Simulation summary

Task: estimate the HSE06 result for MnLaSiN in P4/nmm, #129.
Answer: density of states within about 0.2 eV of the Fermi level 0.310 states/eV per atom, spin polarisation near the Fermi level -12.82 % and largest spin moment on one atom 3.077 μB

Task: estimate the rev-vdW-DF2 result for MnP-type MoAs in Pnma, #62.
Answer: reflectance at 589 nm 46.78 %, refractive index at 589 nm 3.712, extinction coefficient at 589 nm 2.387, refractive index at 193 nm 1.954 and extinction coefficient at 193 nm 2.988

Q: What does PBEsol give for La$_4$PSbAs$_2$ in Cmmm, #65?
A: The density of states within about 0.2 eV of the Fermi level is 0.130 states/eV per atom.

Q: What does revTPSS give for Sn$_2$BiScBa$_2$O$_9$ in Cmmm, #65 (remark: doubtful: it includes the strain energy of another functional's geometry)?
A: The formation energy is -2.31 eV per atom.

Q: What does MACE-MPA-0 (machine-learned potential) give for SnAgMn$_2$Te$_4$ in I$\bar{4}$2m, #121?
A: The lowest optical phonon at the zone centre (negative if imaginary) is 36.46 cm⁻¹.

Task: estimate the r²SCAN result for AlFe$_2$Ta in P4/mmm, #123.
Answer: lowest optical phonon at the zone centre (negative if imaginary) 165.0 cm⁻¹

Task: estimate the r²SCAN result for Ru2NiCuAl2 in P4mm (+1% uniaxial strain along [100]).
Answer: lattice constant c 17.19 Å, density 8.302 g/cm³, mean distance to the nearest neighbour 2.528 Å, shortest distance from Ni to its first shell of neighbours 2.468 Å, longest distance from Ni to its first shell of neighbours 2.988 Å and mean transverse strain -0.369 %

Q: What does MACE-MPA-0 (machine-learned potential) give for InSc$_2$O in R$\bar{3}$m, #166?
A: The shear modulus (Hill average) is 51.53 GPa, the Young's modulus (Hill average) is 131.7 GPa, the elastic constant C11 is 182.3 GPa, the elastic constant C12 is 74.05 GPa, the elastic constant C13 is 57.31 GPa and the elastic constant C33 is 154.6 GPa.